Simulation summary

amorphous SiO2 with 4.1 OH per nm², reaction O-H* + MoOCl4 → O-MoOCl3* + HCl at a full inhibitor layer of butylphosphonic acid (bound by BuPO3H2 + OH* → PC4H10O3* + H2O; 3.4 per nm²), 1.45 nm² cell; r2SCAN+rVV10 (remark: not checked against measurements; from a constrained structure, not a true saddle; one patch of a glass that a learned potential made; the slab has a lower form; the true top may be higher); transition-state energy relative to the separated reactants: 2.20 eV; activation energy Ea referenced to the adsorbed state: 3.07 eV; change in transition-state energy on inhibition, inhibited minus uninhibited, most favourable site on each surface: 2.64 eV
amorphous Al2O3 with 7.2 OH per nm², reaction MoCl5 → MoCl4* + Cl* at a full inhibitor layer of (dimethylamino)dimethyl(octyl)silane (bound by SiMe2(nOct)(NMe2) + H* → SiC10H23* + C2H7N; 2.7 per nm²), less one molecule per cell,, 1.11 nm² cell; HSE06-D3(BJ)//r2SCAN+rVV10 (remark: not checked against measurements; energies may be too low, as the slab itself rearranged; from a constrained structure, not a true saddle; one patch of a glass that a learned potential made; the slab has a lower form; the top may be a constrained point on the way into the layer); transition-state energy relative to the separated reactants: -0.73 eV; change in transition-state energy on inhibition, inhibited minus uninhibited, most favourable site on each surface: 1.24 eV
clean W(110) surface, reaction MoF6 → MoF5* + F* at a full inhibitor layer of acetic acid (bound by AcOH → C2H3O2* + ½ H2; 7.4 per nm²), less one molecule per cell,, 1.48 nm² cell; rev-vdW-DF2//r2SCAN+rVV10 (remark: not checked against measurements); transition-state energy relative to the separated reactants: -0.20 eV; change in transition-state energy on inhibition, inhibited minus uninhibited, most favourable site on each surface: 2.41 eV
clean Ru(0001) surface, reaction [C2H5O]* + RuCp2 → C5H5* + [C2H5O]Ru(C5H5) (RuCp2 = bis(cyclopentadienyl)ruthenium) at a full inhibitor layer of ethanol (bound by EtOH → C2H5O* + ½ H2; 5.7 per nm²), less one molecule per cell,, 1.57 nm² cell; r2SCAN+rVV10 (remark: not checked against measurements; a lower path may exist; an inhibitor lifts off the surface, over an unknown barrier; from a constrained structure, not a true saddle); transition-state energy relative to the separated reactants: 1.19 eV; activation energy Ea referenced to the adsorbed state: 1.85 eV
clean Cu(111) surface, reaction Hf(NO3)4 → HfN4O12* (with its ring open) at a full inhibitor layer of acetic acid (bound by AcOH → C2H3O2* + ½ H2; 6.7 per nm²), 1.48 nm² cell; optB88-vdW//r2SCAN+rVV10 (remark: not checked against measurements; an unconfirmed saddle; the inhibitors move aside, over an unknown barrier); transition-state energy relative to the separated reactants: 0.25 eV; activation energy Ea referenced to the adsorbed state: 1.04 eV
OH-terminated amorphous HfO2 (6.7 OH nm⁻²), reaction MoCl5 → MoCl4* + Cl* at a full inhibitor layer of aniline (bound by aniline + OH* → C6H6N* + H2O; 4.2 per nm²), less one molecule per cell,, 1.19 nm² cell; r2SCAN+rVV10 (remark: not checked against measurements; from a constrained structure, not a true saddle; one patch of a glass that a learned potential made); transition-state energy relative to the separated reactants: -1.26 eV; activation energy Ea referenced to the adsorbed state: 0.59 eV; change in transition-state energy on inhibition, inhibited minus uninhibited, most favourable site on each surface: 1.31 eV
amorphous Ta2O5 with 4.7 OH per nm², reaction [C6H5N]H* + Hf(NMe2)4 → [C6H5N]Hf(NMe2)3* + HNMe2 (Hf(NMe2)4 = tetrakis(dimethylamido)hafnium) at a full inhibitor layer of aniline (bound by aniline + OH* → C6H6N* + H2O; 3.9 per nm²), 1.27 nm² cell; HSE06-D3(BJ)//r2SCAN+rVV10 (remark: not checked against measurements; from a constrained structure, not a true saddle; one patch of a glass that a learned potential made; the slab has a lower form); transition-state energy relative to the separated reactants: 0.60 eV; activation energy Ea referenced to the adsorbed state: 1.41 eV
TiN(100) (clean surface), reaction [C6H5N]H* + MoF6 → [C6H5N]MoF5* + HF at a full inhibitor layer of aniline (bound by aniline → C6H6N* + ½ H2; 4.5 per nm²), less one molecule per cell,, 1.78 nm² cell; rev-vdW-DF2//r2SCAN+rVV10 (remark: not checked against measurements; the top may be a constrained point on the way into the layer); transition-state energy relative to the separated reactants: -0.79 eV
amorphous Si3N4 film surface with NH2 and NH site densities of 4.3 and 4.3 nm⁻², respectively, reaction [C4H11O3Si]* + Mo(CO)6 → [C4H11O3Si]Mo(CO)5* + CO at a full inhibitor layer of butyltrihydroxysilane (bound by Si(nBu)(OH)3 + NH2* → SiC4H11O3* + NH3; 3.4 per nm²), less one molecule per cell,, 1.16 nm² cell; ωB97M-V//r2SCAN+rVV10 (remark: not checked against measurements; an unconfirmed saddle; its edge-sharing tetrahedra may be unusually reactive; one patch of a glass that a learned potential made; the reference layer relaxed to a lower form; the slab has a lower form); transition-state energy relative to the separated reactants: 0.52 eV; activation energy Ea referenced to the adsorbed state: 1.41 eV
amorphous SiOCN containing 11 atomic percent hydrogen (modeled as Si40O40N18C10H14), reaction Si-C + NH3 → Si-NH2 + H-C of one molecule with one Si-C bond, at one 1.89 Å bond picked for a low transition state, with the attacked Si bonded to 2 O, 1 N and 1 C, and the leaving C to 2 H and 2 Si at angles of 101°, 111° and 118° to the bond; rev-vdW-DF2 on r2SCAN+rVV10 geometries (remark: barely checked against measurements; the glass is a bond-switching model; probably about 0.2 eV too low, to judge by coupled cluster on molecules); E(TS) − E(free molecule) − E(empty glass): 1.18 eV; activation energy Ea from the lowest-energy pre-reaction state at the bond: 1.29 eV